DFT results

DFT-PBEsol run on DyLu₃Hg₄ in #229 (remark: 4f levels left out) finished: theoretical band gap = 0.0 eV
DFT (r2SCAN) run on SrPt₂Ge₂ in #14, (30-2) face finished: work function = 3.8 eV